First-principles data

formula	space group	case	theory	remark	surface energy [J/m²]
Sn2V	P6422, No. 181	(11-20) face, film thickness 11.3 Å	hybrid DFT (HSE06)	doubtful: it includes the strain energy of another functional's geometry	0.4
AlRh2Mg	P4/mmm, No. 123	(110) face, film thickness 10.6 Å	SCAN+rVV10	doubtful: it includes the strain energy of another functional's geometry	2.4
Ti6Ga2C	Fm-3m	(111) surface, 14.0 Å film	DFT (r2SCAN)	doubtful: it includes the strain energy of another functional's geometry	1.8
Ga2CoFe4	R-3m, No. 166	(0001) face, film thickness 11.6 Å	hybrid DFT (HSE06)	doubtful: it includes the strain energy of another functional's geometry	2.3